DFT results

formula & space group & case & theory & average DOS within approximately ±0.2 eV of the Fermi level [states/eV per atom] \\
\hline
tetragonal Pt$_{5}$PbP & P4/mmm & -2.4% (110) biaxial strain & rev-vdW-DF2 & 0.421 \\
Ta$_{2}$GaC MAX phase & P6$_{3}$/mmc & - & r2SCAN-L & 0.382 \\